Simulation summary

When the Si–N scission of a water-solvated silicon nitride cluster (Si(NHSiH3)3-NH2) by HF in combination with the H3O⁺ cation (extra explicit H2O: 3, etchant: 1 mol/L, preassociated, mechanism: associative) is calculated with r2SCAN-D4/SMD//B3LYP-D4 (remark: this method missed its lab check), the Gibbs free energy of the product complex relative to the separated reactants at 25 °C is -104.0 kJ/mol.
When hydrolysis of the Si–N bond in the silicon nitride cluster model Si(NH2)2F-NH2 by water in aqueous solution (associative route in pure H₂O, 3 explicit waters in addition to the reactants) is calculated with ωB97M-V/SMD//B3LYP-D4 (remark: this method missed its lab check), the Gibbs free energy of the product complex relative to the separated reactants at 25 °C is -68.9 kJ/mol.
We ran PBE0-D3(BJ)/SMD//B3LYP-D4 on the aqueous cleavage of the Si-O bond of SiF3-OSi(CH3)3 (a cluster model of a silylated oxide or low-k film) by OH⁻ (3 further explicit waters, etchant at 1 mol/L, associative path) (remark: this method missed its lab check) and found that its Gibbs free energy of the product complex relative to the separated reactants at 25 °C is -46.8 kJ/mol.
When the aqueous cleavage of the B-O bond of B(OH)2-OSi(OH)3 (a cluster model of borosilicate glass) by water (helped by H2PO4⁻) (3 additional explicit H₂O, etchant at 1 mol L⁻¹, associative reaction path) is calculated with PBE0-D3(BJ)/SMD//B3LYP-D4 (remark: this method missed its lab check), the Gibbs free energy of the product complex relative to the separated reactants at 25 °C is -10.4 kJ/mol.
When the aqueous cleavage of the Si-O bond of Si(OH)3-OPO(OH)2 (a cluster model of phosphosilicate glass) by HF with H3O⁺ (extra explicit H2O: 3, etchant: 1 mol/L, preassociated, mechanism: associative) is calculated with LC-ωPBE-D3(BJ)/SMD//B3LYP-D4 (remark: this method missed its lab check), the Gibbs free energy of the product complex relative to the separated reactants at 25 °C is -21.6 kJ/mol.
We ran ωB97M-V/SMD//B3LYP-D4 on acid hydrolysis of the Si–N bond in the silicon nitride cluster model SiF3-NH2 by H3O⁺ in aqueous solution (3 additional explicit H₂O, etchant at 1 mol L⁻¹, associative reaction path) (remark: this method missed its lab check; probably too high, as the hydronium must stay beside the bond) and found that its Gibbs free energy of the product complex relative to the separated reactants at 25 °C is -56.2 kJ/mol.
When the oxidative attack of peracetic acid on the Si–Sn bond of Si(OH)3–SnH3 (a cluster mimicking SiGeSn) in aqueous medium (3 extra explicit H2O, [etchant] = 1 M, multistep oxidation pathway) is calculated with ωB97M-V/C-PCM//B3LYP-D4 (remark: this method missed its lab check), the Gibbs free energy of the product complex relative to the separated reactants at 25 °C is -447.3 kJ/mol.
We ran ωB97M-V/C-PCM//B3LYP-D4 on the aqueous cleavage of the Ti-N bond of Ti(OH)3-NHTi(OH)3 (a cluster model of the oxidised surface of a nitride of Ti) by HO2⁻ (keeping its O-O bond) (with 3 extra explicit water molecules and 1 M etchant, route where the new group first attaches to the metal) (remark: this method missed its lab check; includes the metal's uptake of water; the metal may hold too few waters; forms with a further bridge, which can be much lower, were left out) and found that its Gibbs free energy of the product complex relative to the separated reactants at 25 °C is -148.0 kJ/mol.
When aqueous Si–Si hydrolysis of the silicon model cluster SiH2(OH)–Si(OH)3 (associative route in pure H₂O, 3 explicit waters in addition to the reactants) is calculated with PBE0-D3(BJ)/SMD//B3LYP-D4 (remark: this method missed its lab check), the Gibbs free energy of the product complex relative to the separated reactants at 25 °C is -100.6 kJ/mol.
We ran LC-ωPBE-D3(BJ)/SMD//B3LYP-D4 on Si-N bond breaking by H2O in the water-solvated Si(NH2)3-NHBH2 cluster model of SiBN (associative route in pure H₂O, 3 explicit waters in addition to the reactants) (remark: this method missed its lab check) and found that its Gibbs free energy of the product complex relative to the separated reactants at 25 °C is -68.6 kJ/mol.
We ran PBE0-D3(BJ)/SMD//B3LYP-D4 on the aqueous cleavage of the Ge-O bond of GeF3-OSiH3 (a cluster model of SiGe's oxide) by H2O2 (keeping its O-O bond) (3 additional explicit H₂O, etchant at 1 mol L⁻¹, associative reaction path) (remark: this method missed its lab check) and found that its Gibbs free energy of the product complex relative to the separated reactants at 25 °C is 0.5 kJ/mol.
We ran LC-ωPBE-D3(BJ)/SMD//B3LYP-D4 on the aqueous-phase oxidation of Ge(SiH3)2(OH)-SiH3 (a model cluster for SiGe) with H2O2 at the Ge-Si bond (3 extra explicit H2O, [etchant] = 1 M, multistep oxidation pathway) (remark: this method missed its lab check) and found that its Gibbs free energy of the product complex relative to the separated reactants at 25 °C is -416.5 kJ/mol.
We ran ωB97M-V/C-PCM//B3LYP-D4 on the aqueous cleavage of the Hf-O bond of Hf(OH)3-OZr(OH)3 (a cluster model of doped or mixed HfO2) by F⁻ (3 further explicit waters, etchant at 1 mol/L, a path on which the metal first binds the new group) (remark: this method missed its lab check; includes the metal's uptake of water; the metal may hold too few waters; forms with a further bridge, which can be much lower, were left out) and found that its Gibbs free energy of the product complex relative to the separated reactants at 25 °C is -126.3 kJ/mol.
We ran LC-ωPBE-D3(BJ)/SMD//B3LYP-D4 on aqueous-phase scission of the germanium–oxygen bond in GeCl3-OGeH3 (a molecular model for GeO2) by HCl (extra explicit H2O: 3, etchant: 1 mol/L, preassociated, mechanism: associative) (remark: this method missed its lab check) and found that its Gibbs free energy of the product complex relative to the separated reactants at 25 °C is 34.6 kJ/mol.
We ran PBE0-D3(BJ)/SMD//B3LYP-D4 on HF-induced splitting of GeF3-OGe(OH)3 (GeO2 model cluster) at its Ge–O bond with H3O⁺ as co-reactant under aqueous conditions (extra explicit H2O: 3, etchant: 1 mol/L, preassociated, mechanism: associative) (remark: this method missed its lab check) and found that its Gibbs free energy of the product complex relative to the separated reactants at 25 °C is -27.0 kJ/mol.
When aqueous-phase scission of the germanium–tin bond in GeH2(OH)-SnH3 (a molecular model for GeSn) by HF (3 additional explicit H₂O, etchant at 1 mol L⁻¹, associative reaction path) is calculated with ωB97M-V/C-PCM//B3LYP-D4 (remark: this method missed its lab check), the Gibbs free energy of the product complex relative to the separated reactants at 25 °C is 16.5 kJ/mol.
When aqueous-phase scission of the indium–phosphorus bond in InCl2(H2O)-PH2 (a molecular model for InP) by HCl (3 additional explicit water molecules, 1 M preassociated etchant, incoming ligand binds to the metal first) is calculated with LC-ωPBE-D3(BJ)/SMD//B3LYP-D4 (remark: this method missed its lab check; includes the metal's uptake of water; the metal may hold too few waters), the Gibbs free energy of the product complex relative to the separated reactants at 25 °C is -34.6 kJ/mol.
We ran r2SCAN-D4/SMD//B3LYP-D4 on the aqueous cleavage of the Nb-O bond of NbO(OH)2-ONbO(OH)2 (a cluster model of Nb2O5) by HCl (3 further explicit waters, etchant at 1 mol/L, its parts already together, a path on which the metal first binds the new group) (remark: this method missed its lab check; includes the metal's uptake of water; the metal may hold too few waters; forms with a further bridge, which can be much lower, were left out) and found that its Gibbs free energy of the product complex relative to the separated reactants at 25 °C is -6.2 kJ/mol.
When the aqueous cleavage of the Si-O bond of Si(OH)3-OAs(OH)2 (a cluster model of arsenic-doped oxide) by HF2⁻ (3 further explicit waters, etchant at 1 mol/L, associative path) is calculated with r2SCAN-D4/SMD//B3LYP-D4 (remark: this method missed its lab check), the Gibbs free energy of the product complex relative to the separated reactants at 25 °C is -16.3 kJ/mol.
We ran PBE0-D3(BJ)/SMD//B3LYP-D4 on the aqueous cleavage of the Si-N bond of Si(NH2)2F-NHSiH3 (a cluster model of silicon nitride) by H2O2 (keeping its O-O bond) (3 further explicit waters, etchant at 1 mol/L, associative path) (remark: this method missed its lab check) and found that its Gibbs free energy of the product complex relative to the separated reactants at 25 °C is -29.6 kJ/mol.
When the aqueous reaction between the HF2⁻ anion and SiF3-CH2SiH3 (a cluster analogue of SiC or SiCO) that breaks the Si–C linkage (3 additional explicit H₂O, etchant at 1 mol L⁻¹, associative reaction path) is calculated with ωB97M-V/C-PCM//B3LYP-D4 (remark: this method missed its lab check), the Gibbs free energy of the product complex relative to the separated reactants at 25 °C is -92.6 kJ/mol.
When the HF-facilitated reaction of water with SiCl2(OH)-Cl that breaks the Si–Cl bond in aqueous solution (3 additional explicit H₂O, etchant at 1 mol L⁻¹, associative reaction path) is calculated with ωB97M-V/C-PCM//B3LYP-D4 (remark: this method missed its lab check), the Gibbs free energy of the product complex relative to the separated reactants at 25 °C is -13.0 kJ/mol.
We ran LC-ωPBE-D3(BJ)/SMD//B3LYP-D4 on aqueous Si-Ge scission with HF2⁻ as the etching species (SiH2F-GeH3 cluster for SiGe) (3 additional explicit H₂O, etchant at 1 mol L⁻¹, associative reaction path) (remark: this method missed its lab check) and found that its Gibbs free energy of the product complex relative to the separated reactants at 25 °C is -94.0 kJ/mol.
We ran ωB97M-V/C-PCM//B3LYP-D4 on aqueous Ge-Si scission with F⁻ as the etching species (Ge(SiH3)(OH)2-SiH3 cluster for SiGe) (no further explicit waters, etchant at 1 mol/L, associative path) (remark: this method missed its lab check; with so few waters the separated reactants lie too high, so the etchant seems too reactive) and found that its Gibbs free energy of the product complex relative to the separated reactants at 25 °C is -18.6 kJ/mol.
When the aqueous cleavage of the Si-H bond of Si(SiH3)(PH2)(OH)-H (a cluster model of silicon with phosphorus) by OH⁻ (3 additional explicit H₂O, etchant at 1 mol L⁻¹, associative reaction path) is calculated with DLPNO-CCSD(T)/CBS//B3LYP-D4 plus ωB97M-V/SMD solvation (remark: this method missed its lab check), the Gibbs free energy of the product complex relative to the separated reactants at 25 °C is -91.5 kJ/mol.
When the aqueous cleavage of the Si-N bond of Si(OH)3-NHSiH3 (a cluster model of silicon nitride) by NH2OH (by its O) (3 additional explicit H₂O, etchant at 1 mol L⁻¹, associative reaction path) is calculated with PBE0-D3(BJ)/SMD//B3LYP-D4 (remark: this method missed its lab check), the Gibbs free energy of the product complex relative to the separated reactants at 25 °C is -2.2 kJ/mol.
When the B(OH)2-OSi(OH)3 + H2SO4 reaction in water (B–O cleavage, borosilicate glass cluster model) (extra explicit H2O: 3, etchant: 1 mol/L, preassociated, mechanism: associative) is calculated with ωB97M-V/C-PCM//B3LYP-D4 (remark: this method missed its lab check), the Gibbs free energy of the product complex relative to the separated reactants at 25 °C is 35.1 kJ/mol.
We ran PBE0-D3(BJ)/SMD//B3LYP-D4 on the aqueous cleavage of the Si-O bond of SiF3-OB(OH)3⁻ (a cluster model of borosilicate glass) by water (associative route in pure H₂O, 3 explicit waters in addition to the reactants) (remark: this method missed its lab check) and found that its Gibbs free energy of the product complex relative to the separated reactants at 25 °C is -0.1 kJ/mol.
When SiGe etching by aqueous HF2⁻ plus NH4⁺ (cluster Si(GeH3)(OH)2-GeH3, Si-Ge bond broken) (extra explicit H2O: 3, etchant: 1 mol/L, preassociated, mechanism: associative) is calculated with ωB97M-V/C-PCM//B3LYP-D4 (remark: this method missed its lab check), the Gibbs free energy of the product complex relative to the separated reactants at 25 °C is -82.5 kJ/mol.
When the aqueous cleavage of the Si-O bond of Si(OSiH3)F2-OSiH3 (a cluster model of SiO2) by HF2⁻ (3 further explicit waters, etchant at 1 mol/L, associative path) is calculated with DLPNO-CCSD(T)/CBS//B3LYP-D4 plus ωB97M-V/SMD solvation (remark: this method missed its lab check), the Gibbs free energy of the product complex relative to the separated reactants at 25 °C is -6.0 kJ/mol.
We ran ωB97M-V/SMD//B3LYP-D4 on the breaking of the silicon-silicon bond in Si(OH)3-SiH3 (a molecular model of silicon) by the OH⁻ ion in water (1 further explicit water, etchant at 1 mol/L, associative path) (remark: this method missed its lab check; with so few waters the separated reactants lie too high, so the etchant seems too reactive) and found that its Gibbs free energy of the product complex relative to the separated reactants at 25 °C is -142.7 kJ/mol.
When aqueous Si-Ge scission with OH⁻ as the etching species (SiF3-GeH3 cluster for SiGe) (3 additional explicit H₂O, etchant at 1 mol L⁻¹, associative reaction path) is calculated with PBE0-D3(BJ)/SMD//B3LYP-D4 (remark: this method missed its lab check), the Gibbs free energy of the product complex relative to the separated reactants at 25 °C is -144.4 kJ/mol.